{"formula": "ZrGa2-type TiAl₂", "xc": "DFT (r2SCAN)", "current spin polarization (I_maj − I_min)/(I_maj + I_min) [%]": 0.00, "lowest intraband plasma frequency over all polarization directions [eV]": 3.00, "ħω_p (largest principal component) [eV]": 4.07, "resistivity scaling figure of merit ρ0 × λ [10⁻¹⁶ Ω m²]": 19.2, "minimum ρλ over the transport axes [10⁻¹⁶ Ω m²]": 15.1, "product of bulk resistivity and mean free path along the least favourable axis [10⁻¹⁶ Ω m²]": 25.1}
{"formula": "Pt2InSn2", "sg": "P63/mmc", "xc": "DFT (r2SCAN)", "cell volume per atom [Å^3/atom]": 21.5}
{"formula": "ErCoGe", "sg": "Pnma", "xc": "DFT (r2SCAN)", "shear elastic modulus [GPa]": 70, "E-modulus [GPa]": 170}
{"formula": "sodium tantalum nitride (NaTaN₂)", "sg": "R3̄m", "xc": "DFT (r2SCAN)", "calculated density [g/cm³]": 8.10, "E_hull (compound itself excluded from the hull) [meV/atom]": -166, "cohesive energy of the solid [eV/atom]": 5.77}
{"formula": "magnesium gallium aluminum hydride (Mg₁₇GaAl₁₁H)", "sg": "P1", "case": "non-spin-polarized", "xc": "DFT (r2SCAN)", "calculated density [g/cm³]": 2.27, "cohesive energy of the solid [eV/atom]": 2.47, "density of states at the Fermi level [per eV per atom]": 0.317}
{"formula": "K3Ca2TaO6", "sg": "C2/m", "xc": "DFT (r2SCAN)", "shear elastic modulus [GPa]": 53, "E-modulus [GPa]": 131}
{"formula": "calcium bismuth oxide (Ca₄Bi₂O₉)", "sg": "P3̄c1", "case": "neutral vacant bismuth site (Va_Bi)", "xc": "DFT (r2SCAN)", "change in net magnetic moment per vacancy [μ_B]": 1}
{"formula": "copper mercury aluminum telluride (CuHg₂AlTe₄)", "sg": "I4̄", "xc": "the study of doping limits (r²SCAN+rVV10, against HSE06's band edges)", "p-type Fermi level limit above Ev [eV]": 0.04, "CBM energy minus n-type Fermi-level pinning energy [eV]": 0.35}
{"formula": "Zr₂BCl₂", "sg": "R3̄m", "xc": "vdW-DF3-opt2", "net magnetic moment μ [Bohr magnetons per atom]": 0.00}
{"formula": "scandium selenide (Sc₃Se)", "sg": "Pnma", "case": "(301) slab", "xc": "DFT (r2SCAN)", "E_surf [J/m2]": 1.18}
{"formula": "copper cadmium gallium telluride (CuCd₂GaTe₄)", "sg": "I4̄", "xc": "DFT (r2SCAN)", "bulk modulus K [GPa]": 47}
{"formula": "LiGeSbSe₃", "sg": "Pmn2₁", "xc": "hybrid DFT (HSE06)", "calculated min. direct gap [eV]": 0.50, "calculated SOC-corrected band gap [eV]": 0.32}